PET-MAD-S 1.6 (machine-learned potential) gives orthorhombic Cu2 Se2 Si1 Te1 (space group No. 44) an arithmetic mean of the Voigt and Reuss shear moduli of 27.43 GPa, a Hill-averaged Young's modulus of 71.98 GPa, a Poisson's ratio from the Hill-averaged bulk and shear moduli of 0.312, a longitudinal wave speed c_L in a polycrystal of 4.301 km/s, a speed of sound (shear waves, polycrystal) of 2.247 km/s and a Debye temperature derived from elastic moduli of 265.3 K.
DFT-r2SCAN gives tetragonal Au1 Cd1 Ge2 La1 (space group No. 119) a mean atomic volume of 21.8 Å3/atom.
CHGNet 0.3.0 (machine-learned potential) gives tetragonal Ga1 Ni2 (space group No. 140) (at 8 GPa) (remark: without LO-TO splitting) a highest optical phonon frequency at Γ of 340 cm-1.
PET-OMat-S (machine-learned potential) predicts that zinc-blende aluminium nitride (-0.75% uniaxial deformation along [111]) has a direction-averaged lattice contribution to the thermal conductivity at 300 K of 282.2 W/m·K, a lattice contribution to the thermal conductivity normal to the c axis at 300 K of 279.6 W/m·K, a lattice contribution to the c-axis thermal conductivity at 300 K of 287.2 W/m·K and a direction-averaged lattice contribution to the thermal conductivity at 300 K with every element isotopically pure of 282.6 W/m·K. In experiments on unstrained AlN (P63mc), the thermal conductivity is 285 W/(m K) (300 K), the thermal conductivity is 170 W/(m K) (packaging ceramic) and the thermal conductivity is 250 W/(m K) (ceramic).
DFT-PBEsol predicts that tetragonal Al4 Bi1 N1 P2 (space group No. 115) has a lowest ω_opt(Γ) (< 0 if imaginary) of 33.35 cm-1.
GFN1-xTB (tight binding) gives W (space group Pm-3n) (-0.75% biaxial strain in the (001) plane) (remark: without LO-TO splitting) a highest optical phonon frequency at Γ of 402 cm-1.
DFT-r2SCAN gives monoclinic Cu1 Hg2 In1 Te4 (space group No. 8) a cell length a of 16.81 Å, a unit cell dimension b of 4.514 Å, a lattice parameter c of 7.811 Å, a theoretical density of 6.896 g/cm³, an average nearest-neighbor distance ⟨d_NN⟩ of 2.705 Å and a lattice parameter β (conventional cell) of 117.7 deg.
DFT-r2SCAN predicts that tetragonal Mg1 Mo2 Pt3 (space group No. 123) has an enthalpy of formation of -0.46 eV atom⁻¹.
CAM-B3LYP gives trigonal Al2 As3 In2 P1 (space group No. 156) a calculated energy gap of 3.93 eV.
DFT-PBEsol predicts that monoclinic Li2 Mg1 Se4 Ti1 (space group No. 10) (remark: without LO-TO splitting) has a highest optical phonon frequency at Γ of 316 cm-1.
DFT-HSE06 predicts that hexagonal Au1 O2 Sc1 (space group No. 194) has a calculated smallest valence-to-conduction band gap at the same k-point of 2.990 eV.
PBEsol+D3 predicts that SrGaH5 (space group F-43m) has an enthalpy of formation of -0.38 eV atom⁻¹.
r2SCAN+D3(BJ) gives monoclinic indium(II) selenide (space group No. 12) (remark: doubtful: it relaxed to a cell whose proportions differ from the given one's by over 8%) a mean atomic volume of 26.8 Å3/atom.
DFT-PBEsol predicts that monoclinic Al2 Ga1 In2 N5 (space group No. 8) has a mean atomic volume of 12.5 Å3/atom.
DFT-HSE06 gives Sr3SSe2 (space group P-3m1) (at 0.5 GPa) a calculated smallest valence-to-conduction band gap at the same k-point of 3.732 eV.
DFT-HSE06 predicts that trigonal Al1 As4 Sb3 (space group No. 156) (remark: doubtful: the result may owe much to the strain of another method's geometry) has a calculated energy gap of 0.00 eV.
DFT-r2SCAN gives trigonal Pb3 S1 Se2 (space group No. 164) (remark: doubtful) a m_h* (harmonic average over directions) of 0.140 m_e.
SevenNet-0 (machine-learned potential) gives Rb2CsNbSe4 (space group I-42m) (remark: doubtful: it relaxed to a cell whose proportions differ from the given one's by over 8%) a single-crystal elastic constant C44 of 1.15 GPa, a Poisson's ratio from the Hill-averaged bulk and shear moduli of 0.446, a longitudinal wave speed c_L in a polycrystal of 2.089 km/s, a speed of sound (shear waves, polycrystal) of 0.650 km/s and a Debye temperature derived from elastic moduli of 60.35 K.
DFT-PBEsol predicts that rhombohedral Ge1 Pt2 Si1 Ti2 (space group No. 160) ((0001)-plane biaxial strain: -3%, cell clamped out of plane) (remark: doubtful) has a mean electronic dielectric constant ε_∞ of 17.95 and a static refractive index n(0) averaged over directions of 4.236.
DFT-PBEsol gives orthorhombic Ag1 Mo3 Nb1 Ta1 (space group No. 35) a calculated energy gap of 0.00 eV.
DFT-HSE06 gives Ag2ZnSiSSe3 (space group Cm) (-1.6% biaxial strain in the (100) plane) a calculated energy gap of 1.61 eV.
DFT-r2SCAN gives orthorhombic Ba1 Bi2 Pd1 (space group No. 63) a density of electronic states g(E) within roughly 0.2 eV on either side of the Fermi level of 0.331 states/eV per atom, an arithmetic mean of the Voigt and Reuss shear moduli of 19.37 GPa, a Hill-averaged Young's modulus of 51.67 GPa, a Poisson's ratio from the Hill-averaged bulk and shear moduli of 0.334, a longitudinal wave speed c_L in a polycrystal of 2.966 km/s and a speed of sound (shear waves, polycrystal) of 1.482 km/s.
r2SCAN+D3(BJ)+SOC predicts that CuAuAg4 (space group C2/m) (remark: doubtful: the cell and its end members may not have kept one structure) has a ΔH_mix relative to AuAg₂ (Immm) and CuAg₂ (Immm) of 15.17 meV atom⁻¹.
MACE-MPA-0 (machine-learned potential) predicts that Al4GeSb2Te (space group I-42m) has a mean atomic volume of 28.6 Å3/atom.
DFT-PBEsol gives chalcopyrite ZnSiSb₂ a single-crystal elastic constant C13 of 42.29 GPa, a single-crystal elastic constant C33 of 85.33 GPa, a single-crystal elastic constant C44 of 41.52 GPa, a Poisson's ratio from the Hill-averaged bulk and shear moduli of 0.262, a longitudinal wave speed c_L in a polycrystal of 4.388 km/s and a speed of sound (shear waves, polycrystal) of 2.492 km/s.
DFT-r2SCAN gives trigonal Ba2 I1 P1 (space group No. 164) a cell length a of 4.649 Å, a lattice parameter c of 8.651 Å, a theoretical density of 4.435 g/cm³ and an average nearest-neighbor distance ⟨d_NN⟩ of 3.325 Å. Measurements on Ba2 I1 P1 (anti-α-NaFeO2 type, R-3m) find a density of 4.48 g/cm³.
DFT-HSE06 predicts that tetragonal Ti1 Zn2 Zr1 (space group No. 99) has a lowest ω_opt(Γ) (< 0 if imaginary) of 125.4 cm-1.
DFT-PBEsol predicts that Sr2Rh (space group Fm-3m) has a mean atomic volume of 31.0 Å3/atom.
r2SCAN+SOC predicts that VMo3Cu4Al4 (space group I4mm) has a density of electronic states g(E) within roughly 0.4 eV on either side of the Fermi level of 0.442 states/eV per atom.
DFT-r2SCAN gives cubic Ag1 Cu1 Mg1 Zr1 (space group No. 216) a total EPC strength λ of 0.293 and an electron mean free path at 300 K of 8.427 nm.
DFT (LDA) gives trigonal Co1 Cu1 In3 (space group No. 156) (+1% isotropic strain within the (11-20) plane) a density of electronic states g(E) within roughly 0.2 eV on either side of the Fermi level of 0.389 states/eV per atom.
PET-MAD-S 1.6+D3(BJ) (machine-learned potential) predicts that trigonal Ga5 In1 P3 Sb3 (space group No. 156) (at 3 GPa) has a lowest ω_opt(Γ) (< 0 if imaginary) of 24.50 cm-1.